ordered Mg0.4Cd0.6S0.8Te0.2 (11-20) surface [No. 160], film thickness 6.3 Å / HSE06 / surface energy σ: 0.41 J m-2
WAl3 [No. 25] / r2SCAN+SOC / electronic DOS in a window of about ±0.4 eV centered on the Fermi energy: 0.317 states/eV per atom
ordered In0.75Ga0.25Se0.5S0.5 [No. 156], As substitutional on S (site 4 of 4), 1 in every 12 substituted / HSE06+D3(BJ) / calculated largest eigenvalue gap in the neighborhood of the Fermi level: 0.705 eV / calculated HOMO-LUMO gap: 0.259 eV / total spin moment per cell: 1 μB / maximum spin magnetic moment on a single atom: 0.221 μB
ordered Sc0.5In0.5N (010) surface [No. 26], film thickness 12.2 Å / HSE06 / calculated bandgap: 2.17 eV
NpAs2 [No. 129] / AM05 / electronic DOS in a window of about ±0.4 eV centered on the Fermi energy: 1.974 states/eV per atom / spin polarisation of the electronic states near the Fermi level: 79.55 % / maximum spin magnetic moment on a single atom: 2.940 μB [experimental value: ordered moment 1.45 μB (ZrSiS type, for Np)]
InGa2N2As (010) surface [No. 44], film thickness 3.6 Å / HSE06 / surface energy σ: 0.48 J m-2
Ta19VMo12 [I4mm] / LDA / electronic DOS in a window of about ±0.4 eV centered on the Fermi energy: 0.905 states/eV per atom
Ta3AsP2 [No. 187], S substitutional on P, 1 in every 8 substituted / PET-OMAD-S (machine-learned potential) / substitution energy E_sub: -0.02 eV
Ga2Se3 [No. 12] / r2SCAN+D3(BJ) / lattice constant a: 13.48 Å / cell length b: 3.689 Å / length of lattice vector c: 10.17 Å / crystal density: 4.986 g cm⁻³ / ⟨d_NN⟩: 2.399 Å / conventional-cell β: 97.46 °
M'-type LuTaO4 / DD-r2SCANH / calculated largest eigenvalue gap in the neighborhood of the Fermi level: 6.673 eV / calculated HOMO-LUMO gap: 6.673 eV
Rb2NiCl5 (100) surface [No. 107], film thickness 14.1 Å / r2SCAN / maximum spin magnetic moment on a single atom: 0.866 μB
Zn2SnSe4 [P-42m] / PBEsol / ΔH_f: -0.50 eV per atom
BaCu3O4 [Cmmm], Rb substituting for Ba, 1 in 4 / r2SCAN+D3(BJ)-ATM / substitution energy E_sub: 3.36 eV
ordered Sc3In0.5Ga0.5 [No. 123], Ta substitutional on Sc (next to 4 In and 8 Sc), 1 in every 24 substituted / PET-MAD-S 1.6 (machine-learned potential) / substitution energy E_sub: 1.02 eV
Pb2CdI6 [No. 162], atomically thin sheet, thickness 1 layer / r2SCAN+rVV10 / EA: 3.66 eV
Ca3ZnAl3Ge2 [No. 189], neutral vacant Ca site, vs. pure elements, 27 atoms/cell / r2SCAN / ΔE_f: 2.50 eV
Ca5Ga2Al [No. 69], Zn substitutional on Ga, 1 in every 8 substituted / r2SCAN / electronic DOS in a window of about ±0.4 eV centered on the Fermi energy: 0.755 states/eV per atom
TiRu4NiAl2 [R-3m], neutral Ru vacancy (14-fold site), 32-atom cell, from the pure elements / r2SCAN / ΔE_f: 2.11 eV
MnAgZn [P4/nmm], (110) surface, 3.9 Å film / LDA / electronic DOS in a window of about ±0.2 eV centered on the Fermi energy: 0.860 states/eV per atom
IrCoNi2Al4 [I4mm], (100) surface, 8.0 Å film / HSE06 / electron work function: 5.00 eV
RbO4I (001) surface [No. 88], film thickness 9.7 Å / HSE06 / ionisation energy: 9.02 eV
Fr3FeF6 [Fm-3m], (110) surface, 10.1 Å film / r2SCAN+rVV10 / magnetic moment: 0.50 μB/atom
ordered ReS0.5Se0.5Te [No. 2], atomically thin sheet, 3 monolayers / MACE-MPA-0+D3(BJ) (machine-learned potential) / energy of cleavage: 0.67 J m-2
Hf2ZrNi [No. 123] / PBEsol+DMFT / calculated bandgap: 0.00 eV
RbKN4 [C2/m], (010) surface, 4.4 Å film / r2SCAN / electron work function: 1.28 eV
ScV2Ga4 [No. 139], neutral Sc-on-vanadium antisite defect, vs. pure elements, 28 atoms/cell / r2SCAN (remark: doubtful: the cells may be in different spin or electronic states, so their differences needn't come from the stated change) / ΔE_f: -0.45 eV
Fr2NaInF6 [Fm-3m], (110) surface, 12.7 Å film / HSE06 / ionisation energy: 8.84 eV
LuGaO3 [No. 167] / r2SCAN+D3(BJ)-ATM / cell volume per atom: 10.7 Å3/atom
KH3Cu2Se2O10 [No. 12], neutral vacant Cu site, vs. pure elements, 36 atoms/cell / HSE06 (remark: doubtful: it includes the strain energy of another functional's geometry) / ΔE_f: 5.16 eV
Hf4Nb2C3N3 [No. 10], neutral vacant Nb site (next to 4 C and 2 N), 24-atom simulation cell / PBEsol / electronic DOS in a window of about ±0.4 eV centered on the Fermi energy: 0.223 states/eV per atom
Zn7S6Se [No. 160], neutral vacant S site (site 3 of 6), vs. pure elements, 42 atoms/cell / HSE06 (remark: doubtful: it includes the strain energy of another functional's geometry) / ΔE_f: 3.81 eV
CdZn2S3 (100) surface [No. 44], film thickness 5.8 Å / r2SCAN+D4 / EA: 3.57 eV